First-principles data

Q: What does HSE06 on r2SCAN geometries give for the 4H polytype of SiC (P6₃mc) with bismuth substituted for 2.08% of its silicon atoms (1.0×10²¹ dopants per cm³) (periodic array of neutral dopants, site beside 4 C (quasi-cubic), at the undoped r2SCAN lattice, site symmetry 3m, no spin-orbit coupling) (remark: not checked against measurements; another form is close in energy, and other methods may prefer it)?
A: The magnetic moment per dopant atom is 0.57 μB, the spin magnetic moment at the Bi site is 0.10 μB and the contribution of Bi's neighbours to the magnetic moment is 0.22 μB.